DFT results

r²SCAN predicts that orthorhombic PdSn has a permittivity at 633 nm (ε1) of -5.3 and a permittivity at 633 nm (ε2) of 25. r²SCAN predicts that Cs1 F6 Ga1 Sr1 (space group No. 149) has an electrons per atom (filled shells, F 2p) of 5.7 and a band centre from the valence band top (filled shells, F 2p) of -0.96 eV. r²SCAN predicts that As1 S1 Sm1 (space group No. 62) has a sunlight absorbed by an opaque piece of 57 %, a daylight through a 10 nm film of 34 %, a width of hyperbolic range of 0.00 eV and a mean interband ε2 from 800 to 2500 nm of 16. r²SCAN predicts that Fe1 In1 Se3 Zr1 (space group No. 63) has an electrons per atom (filled shells, Se 4p) of 4.6 and a band centre from the Fermi level (filled shells, Se 4p) of -3.81 eV. r²SCAN gives Ag1 Ba4 Bi3 O12 (space group No. 229) a plasma frequency of 1.11 eV, a rms Fermi velocity of 3.07 ×10⁵ m/s and a resistivity times mean free path of 136 ×10⁻¹⁶ Ω m². r²SCAN predicts that Au1 Ca2 Cu3 Ge4 (space group No. 115) has a states at the Fermi level per eV per atom of its element (Ca 3d) of 0.26, a states at the Fermi level per eV per atom of its element (Cu 3d) of 0.13, a states at the Fermi level per eV per atom of its element (Au 5d) of 0.16, a states at the Fermi level per eV per atom of its element (Ge 4s) of 0.058 and a states at the Fermi level per eV per atom of its element (Ge 4p) of 0.46. r²SCAN+rVV10 shifted to the HSE06 gap predicts that CsGaZrBr6 (space group P-31c) has a refractive index at long wavelengths of 1.95, an electronic permittivity of 3.80, a refractive index at 589 nm of 2.13, a birefringence at long wavelengths of 0.157, a birefringence at 589 nm of 0.317 and a Abbe number of 4.0. r²SCAN+rVV10 predicts that CaAl2I8 (space group C2/m) has a quadrupole coupling size (Al) of 3.62 MHz and a highest NQR line (Al) of 1.06 MHz. r²SCAN predicts that Cl3 Eu2 O1 (space group No. 12) has a net magnetic moment of 2.17 μB/atom. r²SCAN+U predicts that Cr1 O3 Pb1 (space group No. 221) has a field gradient Vzz (Pb) of 0.00 ×10²¹ V/m², a field gradient Vzz (Cr) of 0.00 ×10²¹ V/m², a field gradient Vzz (O) of 4.42 ×10²¹ V/m², a field gradient's asymmetry (O) of 0.00, a quadrupole coupling size (O) of 2.74 MHz and a highest NQR line (O) of 0.821 MHz. r²SCAN gives Bi2 Nd1 Ni2 (space group No. 129) a states at the Fermi level per eV per atom of its element (Nd 5d) of 0.48, a states at the Fermi level per eV per atom of its element (Ni 3d) of 0.47, a states at the Fermi level per eV per atom of its element (Bi 6s) of 0.028 and a states at the Fermi level per eV per atom of its element (Bi 6p) of 0.26. r²SCAN predicts that shandite-type Pd3Tl2S2 has a wavelength (dip in reflectance) of 410 nm and a reflectance (dip in reflectance) of 32 %. r²SCAN predicts that CaY2Pd3 (space group P4/mmm) has a volume of 21.6 Å³/atom. r²SCAN+rVV10 predicts that Ge2 K1 Se4 (space group No. 8) has a hole mass (along [101]) of 1.6 m_e, a hole mass (along b) of 3.6 m_e and a hole mass (at 6° from [10−1]) of 9.7 m_e. r²SCAN+rVV10 predicts that ordered AuIn0.5Ga0.5Se2 (space group No. 82) has a permittivity at 633 nm (ε1) of 8.7 and a permittivity at 633 nm (ε2) of 9.4. r²SCAN gives ordered Mg0.5Zn1.5Ag (space group No. 12) a mean Bader basin volume (Mg) of 6.0 Å³, a mean Bader basin volume (Ag) of 21.3 Å³ and a mean Bader basin volume (Zn) of 15.5 Å³.